Relaxed structures from a DFT study of Mg on Al's site next to S on N's site in AlN (P63mc)

They can include metastable forms and reference structures, such as a clean host or a free molecule. Learned potentials proposed many of the starting structures, and made any amorphous part.

A periodic cell (Al149MgN149S, charge +1, net moment 1 μB), relaxed in HSE06:
300
Lattice="15.5237 0 0 -7.7618 13.4439 0 0 0 14.9044" pbc="T T T"
Al 0.007 1.806 0
Al 3.097 7.158 0
Al 4.669 9.769 0.029
Al 7.772 9.853 0.002
Al 6.294 12.583 0.029
S 3.153 12.52 1.766
N 0.005 1.795 1.9
N 3.106 1.796 1.895
N 6.21 1.793 1.894
N 9.294 1.837 1.892
N 12.454 1.846 1.897
N -1.535 4.496 1.895
N 1.558 4.479 1.895
N 4.655 4.479 1.895
N 7.749 4.493 1.893
N 10.868 4.488 1.896
N -0.003 7.148 1.895
N 6.216 7.148 1.895
N -3.104 7.17 1.895
N 3.106 7.165 1.9
N 9.313 7.17 1.896
N 1.524 9.803 1.897
N 4.694 9.799 1.915
N -4.657 9.86 1.896
N -1.557 9.855 1.896
N 7.768 9.856 1.904
N -0.048 12.543 1.892
N 6.281 12.546 1.915
N -6.187 12.554 1.895
N -3.121 12.554 1.893
Al 1.561 0.902 2.484
Al 4.655 0.9 2.48
Al 7.758 0.899 2.481
Al 13.983 0.911 2.5
Al 0.008 3.59 2.484
Al 3.106 3.585 2.483
Al 6.205 3.585 2.48
Al 9.295 3.626 2.48
Al 12.443 3.633 2.484
Al -1.554 6.275 2.486
Al 1.552 6.266 2.484
Al 4.657 6.264 2.484
Al 7.767 6.27 2.487
Al 10.868 6.281 2.481
Al -0.029 8.918 2.484
Al 3.099 8.946 2.5
Al 6.248 8.909 2.501
Al -3.11 8.959 2.481
Al 9.325 8.957 2.486
Al -4.651 11.649 2.487
Al -1.597 11.648 2.48
Al 7.828 11.645 2.501
Al 10.875 1.153 2.555
Al 1.335 11.516 2.555
Al 4.91 11.506 2.597
N 1.555 0.895 4.381
N 4.657 0.896 4.377
N 7.766 0.894 4.382
N 10.871 0.918 4.405
N 13.972 0.894 4.396
N 0.002 3.586 4.381
N 3.106 3.585 4.38
N 6.21 3.586 4.377
N 9.314 3.589 4.38
N 12.422 3.59 4.383
N -1.554 6.275 4.382
N 1.553 6.273 4.381
N 4.66 6.273 4.381
N 7.765 6.274 4.382
N 10.867 6.276 4.378
N -3.106 8.962 4.378
N -0.002 8.958 4.383
N 3.108 8.963 4.396
N 6.217 8.956 4.394
N 9.317 8.961 4.382
N -4.656 11.65 4.382
N 1.536 11.638 4.405
N 4.692 11.631 4.432
N 7.772 11.649 4.394
N -1.556 11.65 4.38
Al 0.009 1.798 4.971
Al 3.107 1.794 4.967
Al 6.206 1.795 4.963
Al 9.3 1.805 4.988
Al 12.435 1.807 4.995
Al -1.547 4.486 4.971
Al 1.555 4.48 4.968
Al 4.657 4.479 4.967
Al 7.758 4.483 4.969
Al 10.867 4.488 4.967
Al -3.105 7.171 4.968
Al -0.001 7.163 4.971
Al 3.105 7.16 4.971
Al 6.213 7.159 4.977
Al 9.317 7.169 4.97
Al 1.548 9.838 4.995
Al 4.664 9.832 5.011
Al -4.655 9.858 4.97
Al -1.557 9.856 4.967
Al 7.772 9.854 4.98
Al 3.109 12.545 4.961
Al -6.198 12.551 4.977
Al -3.108 12.55 4.969
Al -0.017 12.554 4.988
Al 6.237 12.556 5.011
N 0.004 1.795 6.865
N 3.105 1.793 6.863
N 6.207 1.795 6.858
N 9.313 1.795 6.876
N 12.421 1.795 6.882
N -1.55 4.482 6.864
N 1.553 4.481 6.864
N 4.657 4.481 6.863
N 7.76 4.482 6.862
N 10.866 4.485 6.86
N -3.105 7.171 6.863
N 0.001 7.168 6.864
N 3.105 7.166 6.865
N 6.209 7.168 6.87
N 9.314 7.171 6.865
N -4.657 9.859 6.865
N -1.555 9.858 6.86
N 1.552 9.857 6.882
N 4.659 9.856 6.896
N 7.764 9.858 6.873
N -6.208 12.55 6.87
N -3.106 12.55 6.862
N -0.002 12.548 6.876
N 3.106 12.547 6.862
N 6.213 12.548 6.896
Al 4.656 0.898 7.45
Al 7.753 0.902 7.449
Al 6.208 3.586 7.45
Al 9.314 3.595 7.449
Al -1.561 11.648 7.449
Al 1.556 0.899 7.454
Al 10.865 0.897 7.46
Al 13.981 0.905 7.458
Al 0.002 3.588 7.452
Al 3.105 3.585 7.451
Al 12.419 3.597 7.452
Al -1.554 6.275 7.45
Al 1.551 6.271 7.452
Al 4.657 6.27 7.454
Al 7.764 6.273 7.453
Al 10.867 6.276 7.452
Al -3.106 8.962 7.452
Al -0.01 8.957 7.451
Al 3.102 8.951 7.458
Al 6.218 8.956 7.461
Al 9.318 8.961 7.455
Al 7.773 11.648 7.461
Al -4.655 11.651 7.453
Al 1.552 11.653 7.46
Al 4.653 11.654 7.47
N 4.655 0.898 9.346
N 7.752 0.903 9.336
N 13.979 0.903 9.347
N 0 3.587 9.348
N 3.104 3.586 9.348
N 6.207 3.587 9.346
N 9.313 3.597 9.339
N 12.418 3.596 9.341
N -1.555 6.276 9.345
N 1.551 6.273 9.348
N 7.762 6.276 9.348
N 10.865 6.277 9.347
N -3.108 8.963 9.347
N -0.01 8.959 9.341
N 3.103 8.954 9.347
N -1.563 11.647 9.339
N -4.659 11.651 9.348
N 1.553 0.898 9.35
N 10.864 0.896 9.365
N 4.656 6.273 9.35
N 6.214 8.96 9.354
N 9.314 8.963 9.351
N 7.767 11.649 9.354
N 1.551 11.654 9.365
N 4.647 11.658 9.386
Al 0.006 1.799 9.938
Al 3.105 1.795 9.935
Al 6.203 1.797 9.934
Al 9.296 1.808 9.913
Al 12.43 1.808 9.916
Al -1.551 4.486 9.932
Al 1.553 4.482 9.934
Al 4.656 4.48 9.935
Al 7.758 4.485 9.931
Al 10.865 4.487 9.933
Al -3.106 7.171 9.933
Al -0.003 7.167 9.932
Al 3.102 7.162 9.938
Al 6.209 7.164 9.935
Al 9.314 7.17 9.935
Al 1.545 9.842 9.916
Al 4.655 9.841 9.915
Al -4.657 9.859 9.935
Al -1.558 9.858 9.933
Al 7.766 9.857 9.938
Al -3.11 12.55 9.931
Al -6.204 12.551 9.935
Al -0.022 12.556 9.913
Al 6.225 12.559 9.915
Al 3.088 12.558 9.962
N 0.004 1.796 11.836
N 3.103 1.795 11.832
N 6.201 1.798 11.831
N 9.283 1.819 11.796
N 12.445 1.818 11.799
N -1.547 4.488 11.826
N 1.553 4.481 11.831
N 4.654 4.482 11.832
N 7.752 4.49 11.826
N 10.865 4.485 11.83
N -3.107 7.172 11.83
N -0.003 7.162 11.826
N 3.104 7.166 11.836
N 6.206 7.168 11.831
N 9.312 7.173 11.832
N 1.544 9.824 11.799
N 4.656 9.839 11.82
N -4.66 9.86 11.832
N -1.556 9.859 11.83
N 7.76 9.86 11.836
N -6.209 12.552 11.831
N -3.117 12.552 11.826
N -0.039 12.562 11.796
N 6.226 12.559 11.82
N 3.086 12.559 11.92
Al 4.687 11.634 12.281
Al 1.555 0.901 12.419
Al 4.653 0.899 12.416
Al 7.754 0.901 12.408
Al 13.974 0.912 12.414
Al 10.862 1.006 12.364
Al 0.001 3.591 12.416
Al 3.104 3.586 12.417
Al 6.206 3.588 12.416
Al 9.303 3.603 12.415
Al 12.426 3.605 12.416
Al -1.555 6.276 12.415
Al 1.548 6.27 12.416
Al 4.655 6.27 12.419
Al 7.761 6.276 12.414
Al 10.866 6.278 12.417
Al -0.013 8.947 12.416
Al -3.108 8.962 12.417
Al 3.093 8.953 12.414
Al 6.217 8.951 12.413
Al 9.317 8.962 12.419
Al 1.455 11.601 12.364
Al -4.659 11.652 12.414
Al -1.573 11.653 12.415
Al 7.776 11.651 12.413
N 10.874 1.095 14.215
N 1.384 11.546 14.215
N 4.876 11.526 14.236
N 1.552 0.899 14.319
N 4.654 0.899 14.315
N 7.767 0.894 14.313
N 13.969 0.902 14.322
N 0.003 3.589 14.316
N 3.104 3.586 14.314
N 6.206 3.587 14.315
N 9.297 3.622 14.311
N 12.437 3.624 14.312
N -1.556 6.276 14.311
N 1.55 6.27 14.316
N 4.654 6.273 14.319
N 7.762 6.28 14.311
N 10.865 6.282 14.314
N -0.024 8.928 14.312
N 6.225 8.945 14.313
N -3.112 8.961 14.314
N 3.099 8.962 14.322
N 9.315 8.963 14.317
N -4.662 11.649 14.311
N -1.593 11.649 14.311
N 7.785 11.648 14.313
Mg 3.047 12.582 14.322
Al 3.107 1.798 14.901
Al 6.211 1.792 14.898
Al 9.315 1.827 14.879
Al 12.416 1.836 14.887
Al -1.543 4.497 14.901
Al 1.556 4.48 14.902
Al 4.654 4.478 14.901
Al 7.751 4.492 14.899
Al 10.866 4.491 14.893
Al 6.214 7.149 14.902
Al -3.105 7.171 14.898
Al -0.008 7.154 14.901
Al 9.315 7.17 14.9
Al 1.513 9.84 14.887
Al -4.657 9.859 14.9
Al -1.56 9.855 14.893
Al -0.029 12.53 14.879
Al -6.189 12.555 14.902
Al -3.119 12.552 14.899

A periodic cell (Al149MgN149S), relaxed in HSE06:
300
Lattice="15.5237 0 0 -7.7618 13.4439 0 0 0 14.9044" pbc="T T T"
N 0.003 1.795 1.899
N 3.104 1.798 1.897
N 6.205 1.795 1.899
N 9.284 1.848 1.9
N 12.447 1.848 1.9
N -1.536 4.497 1.896
N 1.556 4.479 1.897
N 4.652 4.479 1.897
N 7.744 4.497 1.896
N 10.866 4.489 1.9
N -0.005 7.148 1.896
N 6.213 7.148 1.896
N -3.105 7.17 1.897
N 3.104 7.166 1.899
N 9.313 7.17 1.897
N 1.518 9.806 1.9
N 4.69 9.806 1.9
N -4.658 9.86 1.897
N -1.56 9.855 1.899
N 7.768 9.855 1.899
N -0.063 12.545 1.9
S 3.104 12.548 1.851
N 6.271 12.545 1.9
N -6.189 12.555 1.896
N -3.127 12.555 1.896
Al 1.556 0.901 2.482
Al 4.652 0.901 2.482
Al 7.755 0.9 2.485
Al 13.977 0.9 2.485
Al 0.005 3.587 2.482
Al 3.104 3.585 2.483
Al 6.203 3.587 2.482
Al 9.289 3.631 2.483
Al 12.442 3.631 2.483
Al -1.554 6.275 2.486
Al 1.553 6.268 2.482
Al 4.655 6.268 2.482
Al 7.762 6.275 2.486
Al 10.866 6.281 2.482
Al -0.029 8.919 2.483
Al 6.237 8.919 2.483
Al -3.112 8.959 2.482
Al 3.104 8.956 2.485
Al 9.32 8.959 2.482
Al -1.605 11.65 2.483
Al 7.813 11.65 2.483
Al -4.658 11.65 2.486
Al 10.866 1.17 2.573
Al 1.315 11.515 2.573
Al 4.893 11.515 2.573
N 1.553 0.896 4.381
N 4.655 0.896 4.381
N 7.762 0.896 4.389
N 10.866 0.935 4.424
N 13.969 0.896 4.389
N 0 3.587 4.381
N 3.104 3.585 4.382
N 6.208 3.587 4.381
N 9.31 3.594 4.384
N 12.421 3.594 4.384
N -1.555 6.275 4.383
N 1.551 6.273 4.381
N 4.657 6.273 4.381
N 7.763 6.275 4.383
N 10.866 6.277 4.38
N -3.108 8.961 4.38
N -0.007 8.956 4.384
N 3.104 8.964 4.389
N 6.215 8.956 4.384
N 9.316 8.961 4.38
N -4.658 11.649 4.383
N 1.518 11.632 4.424
N 4.69 11.633 4.424
N -1.562 11.65 4.384
N 7.77 11.65 4.384
Al 3.104 12.548 4.947
Al 0.004 1.796 4.966
Al 3.104 1.794 4.968
Al 6.203 1.796 4.966
Al 9.296 1.81 4.997
Al 12.436 1.81 4.997
Al -1.548 4.486 4.971
Al 1.553 4.481 4.968
Al 4.655 4.481 4.968
Al 7.756 4.486 4.971
Al 10.866 4.488 4.969
Al -3.107 7.171 4.969
Al -0.002 7.163 4.971
Al 3.104 7.164 4.966
Al 6.21 7.164 4.971
Al 9.315 7.171 4.969
Al 1.546 9.836 4.997
Al 4.662 9.836 4.997
Al -4.658 9.858 4.969
Al -1.559 9.856 4.969
Al 7.767 9.856 4.969
Al -6.204 12.55 4.971
Al -3.112 12.55 4.971
Al -0.024 12.555 4.997
Al 6.232 12.555 4.997
N 0.003 1.795 6.862
N 3.104 1.794 6.865
N 6.205 1.795 6.862
N 9.309 1.797 6.883
N 12.423 1.797 6.883
N -1.551 4.483 6.866
N 1.552 4.481 6.865
N 4.656 4.481 6.865
N 7.759 4.483 6.866
N 10.866 4.484 6.864
N -3.106 7.17 6.866
N -0.001 7.168 6.866
N 3.104 7.166 6.862
N 6.209 7.168 6.866
N 9.314 7.17 6.866
N -4.658 9.859 6.866
N -1.556 9.858 6.864
N 1.55 9.853 6.883
N 4.658 9.853 6.883
N 7.764 9.858 6.864
N -6.208 12.549 6.866
N -3.108 12.549 6.866
N -0.006 12.55 6.883
N 3.104 12.548 6.851
N 6.215 12.55 6.883
Al 1.553 0.898 7.453
Al 4.655 0.898 7.453
Al 7.752 0.902 7.457
Al 10.866 0.893 7.457
Al 13.98 0.902 7.457
Al 0.001 3.586 7.453
Al 3.104 3.585 7.453
Al 6.207 3.586 7.453
Al 9.313 3.594 7.456
Al 12.419 3.594 7.456
Al -1.554 6.274 7.454
Al 1.552 6.272 7.453
Al 4.656 6.272 7.453
Al 7.762 6.274 7.454
Al 10.866 6.276 7.454
Al -3.107 8.962 7.454
Al -0.008 8.958 7.456
Al 3.104 8.952 7.457
Al 6.216 8.958 7.456
Al 9.315 8.962 7.454
Al -1.561 11.648 7.456
Al 7.769 11.648 7.456
Al -4.658 11.651 7.454
Al 1.555 11.653 7.457
Al 4.653 11.653 7.457
N 1.553 0.897 9.349
N 4.655 0.897 9.348
N 7.753 0.901 9.342
N 13.979 0.901 9.342
N 0 3.586 9.349
N 3.104 3.585 9.349
N 6.208 3.586 9.348
N 9.314 3.594 9.345
N 12.418 3.594 9.345
N -1.554 6.275 9.348
N 1.552 6.273 9.349
N 4.656 6.273 9.349
N 7.762 6.275 9.348
N 10.866 6.276 9.35
N -3.107 8.962 9.35
N -0.008 8.959 9.345
N 3.104 8.953 9.342
N 6.216 8.959 9.345
N 9.315 8.962 9.35
N -1.561 11.647 9.345
N 7.769 11.647 9.345
N -4.658 11.651 9.348
N 10.866 0.892 9.359
N 1.556 11.654 9.359
N 4.652 11.654 9.359
Al 0.003 1.795 9.94
Al 3.104 1.793 9.937
Al 6.205 1.795 9.94
Al 9.304 1.8 9.921
Al 12.428 1.8 9.921
Al -1.551 4.483 9.936
Al 1.552 4.481 9.937
Al 4.656 4.481 9.937
Al 7.759 4.483 9.936
Al 10.866 4.484 9.938
Al -3.106 7.17 9.937
Al -0.001 7.168 9.936
Al 3.104 7.166 9.94
Al 6.209 7.168 9.936
Al 9.314 7.17 9.937
Al 1.55 9.847 9.921
Al 4.658 9.847 9.921
Al -4.658 9.859 9.937
Al -1.555 9.858 9.938
Al 7.763 9.858 9.938
Al -6.208 12.549 9.936
Al -3.108 12.549 9.936
Al -0.012 12.553 9.921
Al 6.22 12.553 9.921
Al 3.104 12.548 9.971
N 0.004 1.796 11.835
N 3.104 1.794 11.833
N 6.204 1.796 11.835
N 9.29 1.811 11.803
N 12.441 1.811 11.803
N -1.548 4.486 11.83
N 1.553 4.481 11.833
N 4.655 4.481 11.833
N 7.756 4.486 11.83
N 10.866 4.483 11.834
N -3.106 7.17 11.833
N -0.002 7.163 11.83
N 3.104 7.165 11.835
N 6.21 7.163 11.83
N 9.314 7.171 11.833
N 1.547 9.83 11.803
N 4.661 9.83 11.803
N -4.658 9.859 11.833
N -1.554 9.858 11.834
N 7.762 9.859 11.834
N -6.204 12.551 11.83
N -3.112 12.551 11.83
N -0.028 12.559 11.803
N 6.236 12.559 11.803
N 3.104 12.548 11.897
Al 1.553 0.897 12.42
Al 4.655 0.897 12.42
Al 7.76 0.897 12.415
Al 13.972 0.897 12.415
Al 10.866 0.969 12.381
Al 0.001 3.587 12.42
Al 3.104 3.585 12.419
Al 6.207 3.587 12.42
Al 9.307 3.594 12.42
Al 12.425 3.593 12.42
Al -1.553 6.274 12.419
Al 1.551 6.272 12.42
Al 4.657 6.272 12.42
Al 7.761 6.274 12.419
Al 10.866 6.275 12.421
Al -3.106 8.962 12.421
Al -0.005 8.953 12.42
Al 3.104 8.961 12.415
Al 6.213 8.953 12.42
Al 9.314 8.962 12.421
Al 1.489 11.616 12.381
Al 4.719 11.616 12.381
Al -4.658 11.652 12.419
Al -1.563 11.653 12.42
Al 7.771 11.653 12.42
N 10.866 1.083 14.229
N 1.391 11.559 14.229
N 4.817 11.559 14.229
N 1.554 0.9 14.319
N 4.654 0.9 14.319
N 7.762 0.896 14.32
N 13.97 0.896 14.32
N 0.003 3.586 14.319
N 3.104 3.585 14.316
N 6.204 3.586 14.319
N 9.296 3.619 14.316
N 12.436 3.619 14.316
N -1.554 6.275 14.314
N 1.553 6.27 14.319
N 4.655 6.27 14.319
N 7.762 6.275 14.314
N 10.866 6.28 14.318
N -0.021 8.931 14.316
N 6.229 8.931 14.316
N -3.11 8.96 14.318
N 3.104 8.964 14.32
N 9.318 8.96 14.318
N -4.658 11.65 14.314
N -1.591 11.65 14.316
N 7.799 11.65 14.316
Mg 3.104 12.548 14.418
Al -0.002 1.792 14.902
Al 3.104 1.797 14.903
Al 6.21 1.792 14.902
Al 9.318 1.82 14.885
Al 12.413 1.82 14.885
Al -1.543 4.492 14.901
Al 1.555 4.48 14.903
Al 4.653 4.48 14.903
Al 7.751 4.492 14.9
Al 10.866 4.486 14.895
Al -3.105 7.17 14.9
Al -0.005 7.157 14.901
Al 3.104 7.172 14.902
Al 6.213 7.157 14.9
Al 9.313 7.17 14.9
Al 1.525 9.85 14.885
Al 4.682 9.85 14.885
Al -4.658 9.86 14.9
Al -1.557 9.857 14.895
Al 7.765 9.857 14.895
Al -0.022 12.53 14.885
Al 6.23 12.53 14.885
Al -6.197 12.551 14.9
Al -3.119 12.551 14.9

A periodic cell (Al149MgN149S, charge +1, net moment 1 μB), relaxed in DD-r2SCAN (23.6% exact exchange):
300
Lattice="15.468 0 0 -7.734 13.3956 0 0 0 14.8518" pbc="T T T"
Al 0.006 1.8 0.002
Al 3.094 1.791 -0.001
Al 1.549 4.463 -0.001
Al 4.636 4.461 -0.001
Al 3.084 7.132 0.002
Al 6.191 7.123 -0.001
Al 4.651 9.727 0.034
Al 7.743 9.818 0.003
Al -6.167 12.509 -0.001
Al 6.275 12.54 0.034
S 3.141 12.475 1.754
N 0.004 1.788 1.895
N 3.094 1.789 1.89
N 6.186 1.786 1.889
N 9.26 1.831 1.887
N 12.407 1.839 1.892
N -1.531 4.479 1.89
N 1.551 4.462 1.89
N 4.637 4.462 1.89
N 7.72 4.476 1.888
N 10.828 4.471 1.891
N -3.094 7.144 1.89
N -0.005 7.123 1.89
N 3.093 7.139 1.895
N 6.192 7.123 1.889
N 9.279 7.144 1.891
N -4.642 9.825 1.891
N -1.553 9.819 1.891
N 1.517 9.768 1.892
N 4.677 9.763 1.911
N 7.739 9.82 1.9
N -6.167 12.508 1.889
N -3.111 12.508 1.888
N -0.049 12.497 1.887
N 6.257 12.5 1.911
Al 1.554 0.898 2.477
Al 4.638 0.897 2.473
Al 7.729 0.895 2.473
Al 13.932 0.907 2.494
Al 10.835 1.145 2.546
Al 0.006 3.577 2.477
Al 3.094 3.571 2.476
Al 6.182 3.572 2.473
Al 9.26 3.613 2.473
Al 12.397 3.619 2.477
Al 1.545 6.243 2.477
Al 4.639 6.241 2.477
Al 7.738 6.247 2.48
Al -1.549 6.252 2.479
Al 10.828 6.258 2.474
Al -3.1 8.926 2.474
Al -0.03 8.886 2.477
Al 3.086 8.913 2.494
Al 6.225 8.877 2.495
Al 9.291 8.924 2.479
Al 1.331 11.476 2.546
Al -4.636 11.607 2.48
Al -1.593 11.606 2.473
Al 7.798 11.603 2.495
Al 4.889 11.465 2.588
N 1.548 0.892 4.368
N 4.639 0.892 4.364
N 7.737 0.891 4.368
N 10.83 0.914 4.39
N 13.921 0.891 4.382
N 0 3.573 4.367
N 3.093 3.572 4.366
N 6.187 3.572 4.364
N 9.279 3.576 4.366
N 12.376 3.577 4.369
N 1.546 6.25 4.367
N -1.549 6.252 4.368
N 4.642 6.25 4.368
N 7.735 6.251 4.369
N 10.827 6.253 4.364
N -3.096 8.929 4.364
N -0.004 8.925 4.369
N 3.095 8.931 4.382
N 6.193 8.923 4.381
N 9.282 8.929 4.368
N -4.64 11.607 4.369
N -1.551 11.608 4.366
N 1.53 11.596 4.39
N 4.674 11.59 4.417
N 7.743 11.607 4.381
Al 6.182 1.788 4.947
Al 3.097 12.5 4.947
Al 0.008 1.791 4.955
Al 3.095 1.787 4.952
Al 9.266 1.798 4.972
Al 12.389 1.8 4.979
Al -1.542 4.47 4.955
Al 1.548 4.464 4.953
Al 4.639 4.462 4.952
Al 7.729 4.467 4.953
Al 10.827 4.471 4.951
Al -3.096 7.145 4.952
Al -0.002 7.137 4.955
Al 3.093 7.134 4.955
Al 6.189 7.133 4.962
Al 9.282 7.143 4.954
Al -4.639 9.822 4.954
Al -1.553 9.82 4.951
Al 1.541 9.803 4.979
Al 4.646 9.797 4.995
Al 7.743 9.818 4.965
Al -6.177 12.506 4.962
Al -3.098 12.505 4.953
Al -0.018 12.509 4.972
Al 6.213 12.51 4.995
N 0.002 1.788 6.842
N 3.092 1.787 6.841
N 6.183 1.788 6.835
N -1.546 4.466 6.842
N 1.547 4.465 6.842
N 4.639 4.465 6.841
N 7.731 4.466 6.84
N 10.826 4.468 6.838
N -3.095 7.145 6.841
N -0.001 7.142 6.841
N 3.093 7.14 6.842
N 6.185 7.142 6.847
N 9.279 7.145 6.843
N -4.642 9.824 6.843
N -1.551 9.822 6.838
N -6.187 12.504 6.847
N -3.097 12.504 6.84
N 3.093 12.502 6.841
N 9.279 1.788 6.853
N 12.375 1.788 6.859
N 1.545 9.821 6.859
N 4.641 9.821 6.873
N 7.735 9.822 6.85
N -0.003 12.502 6.853
N 6.189 12.503 6.873
Al 1.549 0.896 7.43
Al 4.638 0.895 7.425
Al 7.724 0.898 7.425
Al 10.825 0.893 7.435
Al 13.929 0.902 7.434
Al 0.001 3.575 7.428
Al 3.093 3.572 7.427
Al 6.184 3.573 7.425
Al 9.279 3.582 7.425
Al 12.373 3.583 7.427
Al 1.545 6.248 7.428
Al 4.639 6.247 7.43
Al -1.549 6.252 7.426
Al 7.734 6.25 7.428
Al 10.827 6.254 7.427
Al -3.097 8.929 7.427
Al -0.011 8.925 7.427
Al 3.09 8.918 7.434
Al 6.195 8.923 7.437
Al 9.284 8.928 7.431
Al -4.64 11.609 7.428
Al -1.556 11.606 7.425
Al 1.545 11.611 7.435
Al 4.635 11.612 7.446
Al 7.743 11.606 7.437
N 1.546 0.895 9.319
N 4.637 0.894 9.314
N 7.723 0.899 9.304
N 10.823 0.893 9.334
N 13.927 0.899 9.315
N -0.001 3.574 9.317
N 3.092 3.573 9.316
N 6.184 3.574 9.314
N 9.278 3.584 9.308
N 12.372 3.583 9.31
N -1.551 6.253 9.313
N 1.544 6.25 9.317
N 4.638 6.251 9.319
N 7.732 6.254 9.316
N 10.825 6.254 9.316
N -3.098 8.93 9.316
N -0.011 8.926 9.31
N 3.091 8.921 9.316
N 6.191 8.928 9.322
N 9.28 8.931 9.319
N -4.644 11.609 9.316
N -1.559 11.605 9.308
N 1.544 11.612 9.334
N 7.737 11.607 9.322
N 4.629 11.616 9.356
Al 0.005 1.793 9.905
Al 3.093 1.788 9.902
Al 6.179 1.79 9.901
Al 9.261 1.801 9.88
Al 12.384 1.801 9.883
Al -1.547 4.47 9.899
Al 1.546 4.465 9.901
Al 4.638 4.464 9.902
Al 7.729 4.469 9.898
Al 10.825 4.471 9.9
Al -3.096 7.145 9.9
Al -0.005 7.141 9.899
Al 3.09 7.136 9.905
Al 6.186 7.138 9.902
Al 9.28 7.144 9.901
Al -4.642 9.823 9.901
Al -1.553 9.822 9.9
Al 1.538 9.807 9.883
Al 4.637 9.804 9.883
Al 7.737 9.821 9.904
Al -6.183 12.506 9.902
Al -3.1 12.505 9.898
Al -0.024 12.511 9.88
Al 3.074 12.513 9.928
Al 6.202 12.514 9.883
N 0.002 1.789 11.796
N 3.09 1.788 11.792
N 6.178 1.791 11.791
N 9.248 1.813 11.756
N 12.399 1.811 11.759
N -1.542 4.472 11.786
N 1.547 4.465 11.791
N 4.636 4.466 11.792
N 7.723 4.474 11.786
N 10.824 4.468 11.79
N -3.097 7.145 11.79
N -0.004 7.136 11.786
N 3.091 7.14 11.796
N 6.183 7.142 11.791
N 9.277 7.147 11.792
N -4.645 9.824 11.792
N -1.552 9.824 11.79
N 1.537 9.788 11.759
N 4.638 9.804 11.78
N 7.731 9.825 11.796
N -6.188 12.507 11.791
N -3.107 12.507 11.786
N -0.04 12.516 11.756
N 6.202 12.513 11.78
N 3.073 12.514 11.882
Al 4.668 11.593 12.232
Al 10.822 1.004 12.323
Al 1.447 11.558 12.323
Al 1.548 0.897 12.377
Al 4.635 0.895 12.374
Al 7.725 0.898 12.366
Al 13.922 0.908 12.372
Al 0 3.578 12.374
Al 3.092 3.573 12.375
Al 6.182 3.575 12.374
Al 9.268 3.59 12.373
Al 12.38 3.592 12.374
Al 1.541 6.247 12.374
Al 4.637 6.247 12.377
Al -1.55 6.253 12.373
Al 7.732 6.253 12.373
Al 10.825 6.255 12.375
Al -3.099 8.93 12.375
Al -0.014 8.914 12.374
Al 3.081 8.921 12.372
Al 6.194 8.918 12.371
Al 9.282 8.929 12.377
Al -4.643 11.61 12.373
Al -1.569 11.611 12.373
Al 7.747 11.609 12.371
N 10.833 1.092 14.166
N 1.377 11.504 14.166
N 4.859 11.483 14.189
N 1.545 0.896 14.27
N 4.636 0.896 14.267
N 7.737 0.89 14.264
N 13.918 0.898 14.273
N 0.002 3.576 14.267
N 3.092 3.573 14.266
N 6.182 3.574 14.267
N 9.262 3.609 14.263
N 12.391 3.611 14.263
N 1.543 6.247 14.267
N -1.551 6.253 14.262
N 4.637 6.251 14.27
N 7.733 6.257 14.263
N 10.825 6.259 14.266
N -3.102 8.928 14.266
N -0.026 8.895 14.263
N 3.087 8.93 14.273
N 6.2 8.913 14.265
N 9.28 8.93 14.268
N -4.646 11.607 14.263
N -1.588 11.606 14.263
N 7.755 11.606 14.265
Mg 3.032 12.538 14.264
Al 6.187 1.785 14.847
Al 9.281 1.82 14.829
Al 12.37 1.829 14.836
Al 7.722 4.476 14.848
Al 10.826 4.475 14.842
Al -3.095 7.145 14.848
Al 9.28 7.144 14.849
Al -4.641 9.823 14.849
Al -1.556 9.819 14.842
Al 1.507 9.805 14.836
Al -3.109 12.506 14.848
Al -0.03 12.485 14.829
Al -1.538 4.48 14.85
Al -0.009 7.129 14.85
